crystal; method; E − E_start [eV]
Si: silicon with 2 O and 1 S added, and 1 Si removed, in charge state +2, structure 014267; PBEsol; -0.91